Simulation summary

HSE06 hybrid DFT predicts that AlWNbTi (#216) has a density of electronic states g(E) within roughly 0.4 eV on either side of the Fermi level of 0.361 states/eV per atom.

HSE12 gives Hf5Ge3N (#193) a density of electronic states g(E) within roughly 0.4 eV on either side of the Fermi level of 0.269 states/eV per atom.

HSE06 hybrid DFT predicts that a neutral Sr vacancy (V_Sr) in ZnSrSi (#194) (24-atom cell) has a density of electronic states g(E) within roughly 0.4 eV on either side of the Fermi level of 0.310 states/eV per atom.

HSE06 hybrid DFT gives the (100) surface plane of GeSi3 (#59) (7.8 Å film, hydrogen-capped) a calculated band gap of 1.83 eV.

vdW-DF-cx predicts that PtZr5 (#65) has a density of electronic states g(E) within roughly 0.4 eV on either side of the Fermi level of 1.153 states/eV per atom.

r2SCAN meta-GGA predicts that a Ca dopant on a Ta site (Ca_Ta) in AlB2-type TaB2 (1 in 24) has a ΔE_sub of 0.35 eV.

HSE06@PBE gives a neutral O vacancy (V_O) (site 3 of 6) in ZrHf3O8 (#25) (24-atom cell) a calculated maximum bandgap in the neighbourhood of the Fermi energy of 3.352 eV and a calculated E_gap (HOMO-LUMO) of 2.172 eV.

GGA-PBEsol gives a Si dopant on an As site (Si_As) (next to 6 Rh and 3 Sc) in RhScAs (#157) (1 in 9) a ΔE_sub of -0.78 eV.

BLYP gives the (11-20) surface plane of Zn4Pd2Pt3 (#164) (4.3 Å film) a density of electronic states g(E) within roughly 0.2 eV on either side of the Fermi level of 0.390 states/eV per atom.

r2SCAN+rVV10 predicts that the (010) surface plane of CrLiGe2O6 (#15) (8.5 Å film) has an electron affinity (EA) of 4.03 eV.

rev-vdW-DF2 gives a Sc substitutional (Sc_Ir) in Ir (#139) (1 in 36) a density of electronic states g(E) within roughly 0.4 eV on either side of the Fermi level of 0.926 states/eV per atom.

r2SCAN meta-GGA gives SnSrBa2O (#123) (remark: doubtful: two programs disagree under PBEsol) a lattice parameter along the a axis of 5.429 Å and a mean Ba–neighbor distance (2 nearest neighbors) of 2.715 Å.

HSEsol predicts that the (100) surface plane of AuPtMg2Ba (#107) (4.4 Å film) has a WF of 2.87 eV.

HSE06 hybrid DFT gives the (11-20) surface plane of Al4InP3Sb2 (#160) (4.1 Å film) a calculated smallest direct gap of 2.546 eV.

GGA-PBEsol gives a neutral Pt interstitial (Pt_i) in Sn4PtIr3La2 (#115) (30-atom cell) a density of electronic states g(E) within roughly 0.4 eV on either side of the Fermi level of 0.618 states/eV per atom.

MACE-MPA-0 (machine-learned potential) gives a Cr dopant on a Mo site (Cr_Mo) (site 1 of 2) in V2Mo2S7Se (#156) (1 in 6) (remark: doubtful: it includes the strain energy of another functional's geometry) a ΔE_sub of 1.17 eV.

HSE06 hybrid DFT gives a Pt dopant on a Lu site (Pt_Lu) in fergusonite NbLuO4 (1 in 4) a calculated maximum bandgap in the neighbourhood of the Fermi energy of 2.088 eV, a calculated E_gap (HOMO-LUMO) of 2.088 eV, a total spin magnetic moment of the cell of 1 Bohr magnetons and a largest atomic spin magnetic moment of 0.582 Bohr magnetons.

rVV10 gives an As dopant on an O site (As_O) (2-fold site) in CuSiO3 (#51) (1 in 24) (remark: not the ground state; doubtful: the moment doesn't fit the electron count, so bands are partly filled on this k-mesh) a total spin magnetic moment of the cell of 8 Bohr magnetons and a largest atomic spin magnetic moment of 0.650 Bohr magnetons.

r2SCAN meta-GGA predicts that a neutral Cr vacancy in CrCo2Ge (Fm-3m) (32-atom cell) has a mean radial displacement of the defect's first coordination shell (positive outward) of 0.030 Å and a largest displacement magnitude among host-lattice atoms of 0.039 Å.

r2SCAN+SOC predicts that the (101) surface plane of PtMo (#123) (11.3 Å film) has a specific surface energy of 2.37 J/m^2.

B3PW91 gives Zn2Ag3CuSi2Te8 (#5) (remark: doubtful: it includes the strain energy of another functional's geometry) an energy relative to the composition-weighted average of Cu2ZnSiTe4 and Ag2ZnSiTe4 in their I-42m forms of 5.076 meV atom⁻¹.

GGA-PBEsol gives the (100) surface plane of AlGaZn2Ca (#44) (8.1 Å film) a WF of 3.91 eV.

r2SCAN meta-GGA predicts that a Li dopant on a Cu site (Li_Cu) in CuZr4As (#124) (1 in 4) has a ΔE_sub of 1.34 eV.

HSE06 hybrid DFT gives Bi substituting for W in NbWTe4 (P-3m1) (1 in 6) a density of electronic states g(E) within roughly 0.4 eV on either side of the Fermi level of 0.461 states/eV per atom.

HSE06 hybrid DFT predicts that the (100) surface plane of In6Ni4La (#121) (10.0 Å film) has a WF of 4.15 eV.

HSE06 hybrid DFT gives La2OS2 (#36) a calculated band gap of 3.06 eV.

r2SCAN+SOC predicts that the (11-20) surface of Zr3N2 (R3m) (9.6 Å film) has a WF of 3.24 eV.

GGA-PBEsol predicts that a Cd dopant on a Ni site (Cd_Ni) in NiBiF6 (#148) (1 in 4) (remark: doubtful: it relaxed to a cell whose proportions differ from the given one's by over 8%) has a density of electronic states g(E) within roughly 0.4 eV on either side of the Fermi level of 0.206 states/eV per atom, a degree of spin polarisation around E_F of 65.28 %, a total spin magnetic moment of the cell of 2 Bohr magnetons and a largest atomic spin magnetic moment of 0.646 Bohr magnetons.

TASK predicts that VPt12Pd3 (P4/mmm) has a density of electronic states g(E) within roughly 0.4 eV on either side of the Fermi level of 1.264 states/eV per atom.

GGA-PBEsol predicts that Cs2MnCl6 (Fm-3m) has a net magnetization of 0.33 μB/atom.

r2SCAN meta-GGA predicts that a Br dopant on an O site (Br_O) in rutile TiO2 (3.12% Br) has a lattice parameter along the a axis of 4.676 Å, a c-axis lattice parameter of 2.972 Å, an average distance from the dopant site to its 3 nearest neighbors of 2.437 Å and a change in average atomic volume of 4.035 %.

r2SCAN meta-GGA gives Zn3CdSTe3 (#25) a lattice parameter along the a axis of 4.297 Å, a b lattice parameter of 8.501 Å, a c-axis lattice parameter of 6.059 Å, a density ρ of 5.428 g/cm3, a mean nearest-neighbour (NN) spacing of 2.519 Å and a mean Zn–neighbor distance (4 nearest neighbors) of 2.598 Å.